Computed values

With PW91, we obtain for cubic BaF₂ (Fm-3m, #225) ((110) plane strained biaxially by -3%) an E_strained − E_unstrained of 12.18 meV per atom and an average in-plane stress (tensile positive) of -3.009 GPa.
With HSE06 hybrid DFT, we obtain for RuHfBa₂O₆ (Fm-3m, #225) a largest local magnetic moment (spin contribution) of 1.479 μB.
Calculations on Y₂Si₂O₇ (P2₁/m, #11) (-2% axial strain in the [100] direction) with HSE06@PBE yield a calculated bandgap energy of 7.1 eV.
Calculations on CoMn (R-3m, #166) (+2% axial strain in the [11-20] direction) with DFT (PBE) yield a length of lattice vector c of 12.09 Å, a ρ of 8.878 g/cm³, a mean nearest-neighbour (NN) spacing of 2.455 Å, a shortest Co nearest-neighbour distance of 2.455 Å, a maximum first-shell Co–neighbour separation r_max of 2.501 Å and a ⟨ε_⊥⟩ of -0.363 %.
Calculations on a sheet of AlSb with DFT (PBE) yield a conduction band minimum below the vacuum level of 4.4 eV.
Calculations on CuPt₂Co₆Fe₅ (P4mm, #99) with optB88-vdW yield a D(E) averaged from about 0.4 eV below to about 0.4 eV above E_F of 0.865 states/eV per atom, a spin polarization around the Fermi energy of -49.93 % and a largest local magnetic moment (spin contribution) of 2.658 μB.
Calculations on WMoO₅ (Pmc2₁, #26) with DFT (PBEsol) yield an atomic volume of 17 Å3/atom.
With MACE-MPA-0 (machine-learned potential), we obtain for In₂Cu₃Li (P6₃/mmc, #194) an isotropic shear modulus μ (Hill approximation) of 8.07 GPa, a Hill-averaged Young's modulus of 23.06 GPa and a ΔE vs. P-3m1 order of -5.600 meV per atom.